At the r2SCAN level, Ti2CSi in Pmmn, no. 59 shows an atomic volume of 13.3 Å³ per atom.

According to LDA+U, the hafnium vanadium sulfide Hf3VS8 in P-3m1, no. 164 (+2% biaxial strain in the (0001) plane) has a total magnetic moment per atom of 0.10 μB/atom.